First-principles data

Compound, Space group, System, Theory, Result
Bi2OS2, "P4/nmm, #129", -, HSE06+D3, net magnetic moment μ 0.0 μB per atom
VCo2Ni, R-3m, (0001) surface, GGA-PBEsol, specific surface energy 2.7 J m-2
kesterite Ag2ZnGeS4, -, "temperature: 300, mass of: S, mass: 127.6", "Boltzmann equation in r2SCAN+rVV10, with S's mass set to 127.6", "κl,avg (300 K, BTE, r2SCAN, mass of one element modified) 0.64 W/m-K; maximum directional κL at 300 K from the r2SCAN phonon Boltzmann transport equation with one element's mass modified 0.69 W/m-K; κ_lat along the lowest-conductivity axis (T = 300 K, BTE, r²SCAN, mass of one atomic species changed) 0.55 W/m-K; ratio of maximum to minimum directional lattice thermal conductivity at 300 K from the Boltzmann transport equation with r2SCAN and an altered atomic mass for one element 1.26; orientationally averaged lattice thermal conductivity κl at 300 K with monoisotopic elements and mass substitution on one species (Peierls–Boltzmann equation, r2SCAN) 0.65 W/m-K; mean fractional linewidth ⟨Γ/ω⟩ at T = 300 K from the phonon BTE (r2SCAN, one element assigned a different mass) 5.64 %"
Hf4CoGa, "P4/mcc, #124", -, r²SCAN, shear elastic modulus 33 GPa; elastic modulus 92 GPa